Computed values

formula & space group & theory & formation energy [eV per atom] \\
\hline
RaAl4 & I4/mmm & r²SCAN & -0.19 \\
AgV2AsO8 & P-3m1 & r²SCAN & -1.78 \\
NiPt2Ag & R-3m & r²SCAN & -0.09 \\
Ta6PdAu & Pm-3 & r²SCAN & -0.11 \\
Ta6ReTc & I4/mmm & r²SCAN & -0.31 \\
HfFeSi2 & Pnma & r²SCAN & -0.54 \\
C14H10N6S4Zn & P21212 & r²SCAN+rVV10 & 0.01 \\
apatite-type Ba5Mn3O12F & - & r²SCAN+U & -2.57 \\